First-principles data

Task: estimate the r2SCAN+rVV10 result for a surface Si atom (bonded to 3 N, and to Cl of the adsorbate; 0.2 Å below the adsorbate-free surface's top heavy atom) beside reacted HCl (split into Cl (on Si) and H (on N)) on bare (0001) face of beta-Si3N4 (0.67 nm⁻² coverage) (remark: the surface is metastable, as it has a lower form; other products may be lower).
Answer: shortest bond length Si-N 1.71 Å, longest bond length Si-N 1.79 Å and bond length Si-Cl (to the adsorbate) 2.02 Å

Q: What does r2SCAN+rVV10 give for a Si atom (in a molecule with no bond to the surface; bonded to 2 N and 2 C) of intact adsorbed SiMe2(NMe2)2 on α-cristobalite SiO2(101) with 4.9 Q³ silanols/nm² (0.61 nm⁻² coverage)?
A: The shortest bond length Si-N is 1.71 Å, the longest bond length Si-N is 1.79 Å, the bond length Si-C is 1.86 Å and the height above the adsorbate-free surface's top heavy atom is 3.0 Å.